[r²SCAN] amorphous InGaZnO4 of low density (4.75 g/cm³), In atom (bonded to 5 O; 3.38 Å from the defect) at an O vacancy (charge 0; the missing O was bonded to 2 In and 1 Ga; nearest metals In at 1.5 Å, Ga at 1.9 Å, Zn at 3.0 Å, In at 3.1 Å and Ga at 3.4 Å) (remark: not checked against measurements; a learned potential made the glass; includes a lasting rearrangement of the glass; with the core hole its sign may differ): initial-state contribution to the In 1s binding energy shift from the average over In atoms in the defect-free film = -0.19 eV, change in the atom's initial-state In 1s binding energy on introducing the defect = -0.23 eV